compound; space group; case; method; result; experiment
barium titanate (BaTiO3); C222_1, #20; sulfur substituting for oxygen (site 3 of 5), substituted fraction x = 1/18; HSE06; "calculated widest gap in the density of states around E_F 2.380 eV; calculated E_gap (HOMO-LUMO) 2.380 eV"; BaTiO3 (P4mm): band gap 3.3 eV (n-type)
EuGe2-type barium disilicide; -; -; HISS; electronic density of states near the Fermi level (within about 0.4 eV) 0.196 states/eV per atom; -
PbTiO3; C2/m; (010) surface, 7.6 Å film; r2SCAN; "mean nearest-neighbour (NN) spacing 1.921 Å; separation of the film's two opposite outermost atomic planes 6.336 Å; shortest interatomic distance 1.787 Å"; -
Hf-Pd-Cu compound HfPd2Cu; I4/mmm, #139; (100) face, 7.9 Å thick; HISS+SOC; work function 4.15 eV; -